We ran r2SCAN on a V_Li× center (8-fold site) in Ag1 In2 Li2 in R3m, #160 (pure-element reservoirs, 35-atom supercell) and found that its E_form is 0.59 eV.
We ran PBE on the (110) surface of CsCl-type LaHg in Pm-3m (8.3 Å film) and found that its γ_surf is 0.66 J/m^2.
We ran PBEsol on As1 O12 Pb2 Sb3 in P312, #149 and found that its directionally averaged hole effective mass (harmonic mean) is 0.667 m_e.
We ran PBEsol on the (010) surface of Ge2N2O in Cmc21 (11.6 Å film) and found that its γ_surf is 1.62 J/m^2.
We ran PET-OMAD-S (machine-learned potential) on the (11-20) surface of GaAlPSb in R3m (8.2 Å film) and found that its γ_surf is 0.62 J/m^2.
We ran PBEsol on a V_Ag× center in rocksalt AgCl (32-atom simulation cell) and found that its mean outward relaxation of the nearest neighbours around the defect is 0.081 Å and its greatest distance moved by any host atom is 0.081 Å.
When the (100) Si2 Sn1 surface in I4̄m2, #119 (4.1 Å layer with hydrogen surface passivation) is calculated with HSE06@PBE, the calculated E_g^dir is 2.046 eV.
We ran PBEsol on the (112̄0) Hf1 N2 Ta1 surface in P6̄m2, #187 (6.0 Å slab) and found that its density of states N(E) averaged over approximately E_F ± 0.2 eV is 0.427 states/eV per atom.
We ran PBE+U on CdCl2-type CoCl₂ in R3̄m, #166 and found that its maximum local spin moment is 2.653 Bohr magnetons. In experiments on it, the ordered moment is 3.1 μB (rhombohedral, for Co, neutron diffraction).
When the (010) O5 Ta2 surface in Cmmm, #65 (13.1 Å slab) is calculated with PBE0@PBE, the calculated band gap is 3.44 eV. In experiments on bulk O5 Ta2 (phase not stated), the band gap is 4.2 eV (300 K).
When a free-standing 2D crystal of Ge1 Sb2 Te4 in R3m, #160 (1 layer thick) is calculated with rev-vdW-DF2, the cleavage energy E_cl is 0.40 J/m^2.
When the (111) face-centered cubic Al surface (18.7 Å slab) is calculated with r2SCAN, the calculated band gap is 0.00 eV. In experiments on bulk Al (Fm-3m), the band gap is 0 eV (a metal, no gap).